DFT results

DFT (PBEsol) run on Si substituting for Co at the coincidence interface of Si-terminated CoSi2(111) with Ru(0001), 1 antisite/0.86 nm², supercell matching 7:13 surface cells, rotation θ = 5.2°, ε(Ru) = 2%, 2% (remark: the same calculation in r2SCAN missed its lab check; an idealized interface, with no sites tried inside the Ru; the conductor would break within itself first) finished: Rice–Wang work-of-separation change per antisite atom with the antisite on the Ru fracture surface, negative if embrittling = -0.22 eV